Computed values

1. ordered Ge₀.₁₂₅Si₀.₈₇₅ (Cm, #8), P = 1.5 GPa: PET-MAD-S 1.6 (machine-learned potential) (remark: without LO-TO splitting) highest phonon wavenumber at q = 0 (without LO–TO splitting) 513 cm^-1